DFT results

Task: estimate the r²SCAN+rVV10 result for a free-standing (011) film of 8 cation layers cut from polar orthorhombic (Pca21) HfO2 (polar axis c, with 3 HCl taken up on each face per 37 Å² cell) (remark: not checked against measurements; it may have no barrier to the lower form; sensitive to the arrangement of H; only metastable).
Answer: vacuum level of the positively polarized surface relative to the negatively polarized surface -0.58 eV

Task: estimate the r²SCAN+rVV10 result for a free-standing (001) film of 4 cation layers cut from polar orthorhombic (Pca21) Hf0.5Zr0.5O2 (polar axis c, Hf and Zr in alternate planes, with 2 H2O taken up on each face and 1 × (H⁺ taken off on the positive face and H⁺ added on the negative face) per 26 Å² cell) (remark: not checked against measurements; sensitive to the arrangement of H).
Answer: vacuum level of the positively polarized surface relative to the negatively polarized surface 0.41 eV

Q: What does r²SCAN on r²SCAN+rVV10 geometries give for a vacuum-separated ZrO$_2$ (011) slab containing 8 cation planes and constructed from the non-centrosymmetric orthorhombic structure (space group Pca2_1) (P along [001], double-sided H$_2$O adsorption (1 per face) with 1 H⁺ removed at P+ and re-adsorbed at P−, all per 38 Å² cell) (remark: not checked against measurements; sensitive to the arrangement of H)?
A: The vacuum level of the positively polarized surface relative to the negatively polarized surface is 0.12 eV.